Task: estimate the r²SCAN+rVV10 result for CsLiNpCl6 (P-31c).
Answer: heat of formation -2.25 eV atom⁻¹